Compound; Space group; Case; Method; Remark; Result
pristine Cu(111); -; "reaction Ru(EtCp)2 → C14H17Ru* + H* (by C-H scission; Ru(EtCp)2 = bis(ethylcyclopentadienyl)ruthenium), cell footprint 0.88 nm²"; r2SCAN+rVV10; crowded by its periodic images; "atoms-in-molecules (AIM) charge of the reacting Cu atom at the transition state 0.20 e; atoms-in-molecules (AIM) charge of the reacting C atom at the transition state -0.31 e; atoms-in-molecules (AIM) charge of the reacting H atom at the transition state -0.09 e"
D023 zirconium trialuminide; -; -; r2SCAN+rVV10//rev-vdW-DF2; -; harmonic formation enthalpy at 298 K -0.532 eV atom⁻¹
wurtzite ZnO with Mg on 33.3% of the cation sites; -; (0001) film at -1% biaxial strain, one quasi-random Zn32Mg16O48 cell; PBEsol; not checked against measurements; kt^2 8.4 %
Al0.75Sc0.25N in the flat-layer P6_3/mmc-type hexagonal structure (planarity imposed), 16.7% of cation sites occupied by Y; -; εxx = εyy = -3% referred to the wurtzite phase's (0001) plane, one SQS realization, Al28Sc12Y8N48; r2SCAN+rVV10; -; "average effective coordination number of N 3.1; average bond length lav of N 1.893 angstrom"
gas-phase dissociation ZnMe2(OMe2) → ZnMe(OMe2) + CH3; -; -; PBE0-D3(BJ)//ωB97X-D3(BJ); not checked against measurements; bond dissociation energy at 0 K 3.09 eV
the reaction 3 RhCl(PF3)2(g) + 11 SiH2I2(g) → Rh3Si4(s) + 11/2 SiI4(g) + 6 PF3(g) + 3/2 SiCl2(g) + 11 H2(g); -; -; RPBE//rev-vdW-DF2; this method missed its lab check, putting depositions too far uphill; "ZPE-uncorrected reaction energy (electronic energies only) -3.97 eV; Gibbs reaction energy at 200 °C, all gases at 1 bar each -9.56 eV; Gibbs reaction energy at 300 °C, all gases at 1 bar each -10.57 eV; Gibbs reaction energy at 400 °C, all gases at 1 bar each -11.59 eV"
gas-phase dissociative ionization e⁻ + RuEt(CO) → RuEt + CO⁺ + 2 e⁻; -; -; ωB97M-V//ωB97X-D3(BJ); "not checked against measurements; a species has a lower, rearranged form"; thermochemical threshold Eth(0 K) 16.39 eV
amorphous InGaZnO4; -; "O atom (bonded to 1 In, 1 Ga and 1 Zn; to 1 In, 1 Ga and 2 Zn without the defect; 2.60 Å from the defect) at an O vacancy holding two H (charge +2; as one H on metal and a hydroxyl; the missing O was bonded to 1 In, 1 Ga and 1 Zn; nearest metals Zn at 1.9 Å, Ga at 2.0 Å, In at 2.5 Å, Ga at 2.7 Å and Ga at 3.1 Å)"; r2SCAN; "such values missed their lab check; a learned potential made the glass"; "C_Q (e²qQ/h) of ¹⁷O 5.35 MHz; asymmetry parameter η of the electric field gradient tensor 0.29"
Ru2B3; P63/mmc; r2SCAN-optimized geometry; r2SCAN+SOC + Boltzmann transport with a constant mean free path; the same calculation in r2SCAN missed its lab check; "apparent carrier concentration from the magnitude of the mean Hall coefficient at 295 K 2.83 ×10²² cm⁻³; carrier Hall mobility normalised to a mean free path of 1 nm at 295 K 1.49 cm² V⁻¹ s⁻¹"
loss of one H atom from adsorbed CH3C to the surface, forming CH2C* and H*, on Si-terminated WSi2(112) in the tetragonal phase; -; -; rev-vdW-DF2; "not checked against measurements; the surface itself rearranges"; ΔE of reaction with adsorbates at infinite separation 0.15 eV
amorphous Ga2O3; -; O atom (bonded to 3 Ga at 1.85 to 1.99 Å) (the lower in coupling of 2 such), defect-free, quenched sample 3; LAK on r2SCAN geometries; "such values missed their lab check; a learned potential made the glass; the sign means little, as η is near 1"; C_Q (e²qQ/h) of ¹⁷O -4.64 MHz
+2 charge state of the peroxide created when holes self-trap in amorphous 5:1:3 In-Ga-Zn oxide; -; within a few angstroms of a valence-band-edge oxygen atom, originally with one zinc neighbor at 1.89 Å and indium neighbors at 2.07, 2.24 and 2.24 Å; HSE06 (relaxed in HSE06); "a learned potential made the glass; not checked against measurements, and a related check on crystals missed; one site in one model; the glass itself moved as HSE06 relaxed it"; effective U parameter (correlation energy) -0.08 eV
(101) surface of α-cristobalite SiO2 with 4.9 Q³ silanols/nm²; -; "band of the O-H stretch of OH bonded to Hf (the higher in wavenumber of 2 such; one mode per cell) at the reacting site after the step Hf-O-H* + SiH3(NiPr2) → Hf-O-SiH3* + HNiPr2 (earlier: HfCl4 binds at O-H and loses Cl as HCl, then H2O replaces the grafted group's Cl with OH, releasing HCl (three times)), cell covering 1.6 square nanometres"; rev-vdW-DF2; the product may have lower forms; mean internuclear distance r of the bonds taking part in the stretch 0.969 angstrom
the gas-phase dissociative electron attachment e⁻ + RuCp(SiH3)(CO)2 → RuCp(CO)2 + SiH3⁻; -; -; r2SCAN-D4//ωB97X-D3(BJ); not checked against measurements; thermochemical threshold Eth(0 K) 1.69 eV
amorphous oxide with a metal composition of In:Ga:Zn = 1:1:2; -; "Ga atom (neighbours O at 1.85, 1.86, 1.87 and 1.90 Å; nearest metal Zn at 2.85 Å; 2.44 Å from the defect) at interstitial H (charge +1; as a hydroxyl; nearest metals Ga at 2.4 Å, Zn at 2.6 Å, Zn at 2.8 Å, Ga at 2.8 Å and In at 3.0 Å)"; HSE06 ΔSCF on r2SCAN geometries; "not checked against measurements; a learned potential made the glass; without the cell's charged background, about 0.2 eV higher per unit of positive charge"; Ga 2p core-level shift (CLS) from the mean Ga binding energy in the pristine film 0.26 eV
hexagonal gallium mononitride; -; gallium vacancy complexed with oxygen incorporated on the nitrogen sublattice (V_Ga–O_N), charge +1, spin 3/2, about Cs symmetry, nucleus: Ga with 4 N at 1.93 to 1.95 Å, 1.94 Å from the atom with the most spin, mean of 2 alike; DD-PBE0 on HSE06 geometries; "a state with opposed spins is lower; the ground state is unsure; the isotropic part lacks core polarization"; "Fermi contact term for ⁶⁹Ga -32.7 MHz; ⁶⁹Ga anisotropic hyperfine parameter b (A∥ = a + 2b) 0.34 MHz"
tetragonal BaTiO3(001) film (space group P4mm) between two short-circuited SrO-terminated SrIrO3(001) electrodes; -; TiO2-terminated film of 17 cation planes, cubic perovskite SrIrO3 electrodes coherently strained to the film, sharp interfaces, monodomain; r2SCAN+rVV10; not checked against measurements; "zero-field P⊥ of the film-center structure 25.7 μC cm⁻²; electric displacement at the centre of the film 24.7 μC cm⁻²; out-of-plane strain εzz in the middle of the film (vs. bulk at the same in-plane lattice constants) -0.8 %; bulk-averaged out-of-plane polar cation–anion offset Δz_bulk 0.14 angstrom"
gas-phase reaction CoI(CO)4 → Co(CO)4 + I; -; -; a collision-limit estimate on CCSD(T)//PBE0-D3(BJ); "not checked against measurements; a large T1 diagnostic"; "log10 of the upper-bound first-order rate constant (s⁻¹) in the high-pressure limit at 200 °C -1.2; log10 of the upper-bound first-order rate constant (s⁻¹) in the high-pressure limit at 300 °C 2.0; log10 of the upper-bound first-order rate constant (s⁻¹) in the high-pressure limit at 400 °C 4.2"
gas-phase reaction MgCp(vinyl) → MgCp + vinyl; -; -; CCSD(T)//PBE0-D3(BJ); not checked against measurements; BDE at 298 K 303.0 kJ mol⁻¹
CH3NHCH2CH* dissociation to CH3NCH2CH* + H* on the NiSi(111) surface exposing both Ni and Si; -; -; harmonic transition-state theory on r2SCAN+rVV10//rev-vdW-DF2; "the same calculation in rev-vdW-DF2 missed its lab check on barriers; the surface itself rearranges; the barrier may be far too high, as the path may not begin at the reactant's lowest pose"; "log10(k1/s⁻¹), forward step, T = 200 °C 3.8; log10(k1/s⁻¹), forward step, T = 300 °C 5.5; log10(k1/s⁻¹), forward step, T = 400 °C 6.6; log10 of the backward rate constant in site⁻¹ s⁻¹ at 300 °C and unit coverages -0.7"
polar orthorhombic (Pca21) Hf0.5Zr0.5O2; -; (001) film at -2% biaxial strain, one quasi-random Hf16Zr16O64 cell, uniform polarization reversal with oxygen crossing the cation planes, through Pbcm; r2SCAN+rVV10; -; "saddle-point volume per cation site 32.17 Å3; calculated band-gap energy (at the transition state) 4.5 eV"
β-Si3N4; P63/m; C on N's site next to Ti on Si's site, charge -1, on the N site with 3 Si at 1.73 to 1.74 Å, atom: N with 2 Si at 1.68 to 1.69 Å and 1 Ti at 1.91 Å, 1.9 Å from the defect; r2SCAN ΔSCF; such values missed their lab check; "N 1s XPS chemical shift vs. the equivalent site in the defect-free crystal -1.42 eV; N 1s core-level binding energy shift relative to the average over N sites in the perfect crystal -1.72 eV; N 1s BE shift due to initial-state effects, relative to the same lattice site in the pristine bulk -1.11 eV; final-state term of the N 1s CLS (referenced to the equivalent site in the defect-free bulk) -0.31 eV"
4H-carborundum; -; silicon divacancy (V_Si–V_Si), hexagonal–hexagonal Si site pair, spin magnetic moment 6 μB at charge -2 and 5 μB at charge -3, in a higher-lying local minimum at charge -2; r2SCAN; "the same atoms are lower as another defect; the spin is unsure; the pair isn't bound at some charges"; "mass-weighted displacement ΔQ between charge states -2 and -3 0.65 amu^½ Å; max. atomic displacement, -2/-3 0.06 angstrom"
Si(100)-(2×1):H with one H on each dimer atom; -; "etch step H2O2(g) → H2O (near the surface, with no covalent bond to it) + O (on the site's own Si and its neighbour Ge), with the surface's Si-Ge (the named bond) parted (the first reaction of H2O2 near the Si-Ge dimer bond of (*Ge)2(*GeH)SiH; Ge in place of three of the site's Si neighbours), simulation cell with a 1.18 nm² cross-section parallel to the surface"; transition-state theory on RPBE//r2SCAN+rVV10; "r2SCAN+rVV10 missed its lab check on barriers; another bond may react more easily"; "log10(rate/s⁻¹) per free site, from the gas at 1 Torr and 25 °C -10.9; log10(rate/s⁻¹) per free site, from the gas at 1 Torr and 250 °C -5.2; log10(rate/s⁻¹) per free site, from the gas at 1 Torr and 600 °C -1.9"